Calculated properties

With r2SCAN, we obtain for ordered Mg0.5Zn0.5O in Pmmn ((100) in-plane biaxial strain of +0.75%) a longest center-to-vertex distance in the O coordination polyhedron of 2.154 Å and a strain perpendicular to the (100) plane of -0.474 %.

With r2SCAN, we obtain for CaO4W in P2/c ((100) in-plane biaxial strain of +1.6%) a longest center-to-vertex distance in the O coordination polyhedron of 2.380 Å and a strain perpendicular to the (100) plane of -1.189 %.

Calculations on LaO4Ta in Cmc2_1 ((010) in-plane biaxial strain of -3.6%) with r2SCAN yield a longest center-to-vertex distance in the O coordination polyhedron of 2.086 Å and a strain perpendicular to the (010) plane of 4.179 %.

Calculations on Al2O5Zr in Cmcm ((001) in-plane biaxial strain of -1%) with r2SCAN yield a longest center-to-vertex distance in the O coordination polyhedron of 2.279 Å and a strain perpendicular to the (001) plane of 1.176 %.

Calculations on Ca3CdO4 in Pmmm with r2SCAN yield a longest center-to-vertex distance in the O coordination polyhedron of 2.399 Å.

With r2SCAN, we obtain for In2O3 in Pbcn (-1.5% uniaxial strain parallel to [010]) a longest center-to-vertex distance in the O coordination polyhedron of 2.314 Å and an average transverse strain of 0.493 %.

With r2SCAN, we obtain for GeO4Zr in Cmmm (-1.5% uniaxial strain parallel to [100]) a longest center-to-vertex distance in the O coordination polyhedron of 2.115 Å and an average transverse strain of 0.352 %.

Calculations on B-type Sc2O3 in C2/m (-0.75% uniaxial strain along [001]) with r2SCAN yield a longest center-to-vertex distance in the O coordination polyhedron of 2.517 Å and an average transverse strain of 0.212 %.

With r2SCAN, we obtain for ordered Mg0.75Zn0.25O in Cmmm ((001) in-plane biaxial strain of -1%) a longest center-to-vertex distance in the O coordination polyhedron of 2.128 Å and a strain perpendicular to the (001) plane of 0.541 %.

Calculations on alpha-O2Pb in Pbcn with r2SCAN yield a longest center-to-vertex distance in the O coordination polyhedron of 2.235 Å.

With r2SCAN, we obtain for ordered Mg0.25Zn0.75O in Cmmm (-1.2% uniaxial strain parallel to [100]) a longest center-to-vertex distance in the O coordination polyhedron of 2.168 Å and an average transverse strain of 0.362 %.

Calculations on β-Al2O5Ti in Cmcm with r2SCAN yield a longest center-to-vertex distance in the O coordination polyhedron of 2.142 Å.

With r²SCAN+D3(BJ), we obtain for C2H2O4 in P21/c (at 3 GPa) a longest center-to-vertex distance in the O coordination polyhedron of 1.223 Å and a ΔV/V of -10.35 %.

With r2SCAN, we obtain for BaZnO2 in Cmcm (+2% biaxial strain in the (010) plane) a longest center-to-vertex distance in the O coordination polyhedron of 2.029 Å and a strain perpendicular to the (010) plane of -1.410 %.